First-principles data

SrBi2O6 (P-31m), Bi on Sr's site
functional: DD-RSH-CAM
remark: further charges may be stable
(+1/0) CTL above the VBM: 4.02 eV
(+1/0) CTL below the CBM: 0.05 eV

tetragonal SrHfO3 (I4/mcm), F on O's site, site 8h at 0.2 0.7 0
functional: r2SCAN with HSE06 band edges
remark: further charges may be stable; The perfect crystal gains by a distortion that a defect or a carrier set off in another calculation, so it is probably unstable at 0 K, and these numbers are for the undistorted form
(+1/-1) CTL above the VBM: 5.70 eV
(+1/-1) CTL below the CBM: 0.03 eV